DFT results

When interstitial Cl in amorphous In-Ga oxide (In:Ga = 1:1) (charge -1, as a chloride ion, with Cl bonded to In at 2.46 Å, In at 2.66 Å) is calculated with r2SCAN meta-GGA (remark: a learned potential made the glass), the highest harmonic wavenumber of the defect's atoms, with the host held is 275 cm-1 and the Bader charge of that Cl is -0.65 e.
We ran r2SCAN meta-GGA on one N atom replacing one O atom in amorphous Ga-Zn oxide (Ga:Zn atomic ratio 1:1) (-1 charge state, as a nitride anion, with N–Ga bonds of 1.90 and 1.93 Å and N–Zn bonds of 1.97 and 2.10 Å) (remark: a learned potential made the glass) and found that its highest harmonic wavenumber of the defect's atoms, with the host held is 720 cm-1 and its Bader charge of that N is -1.61 e.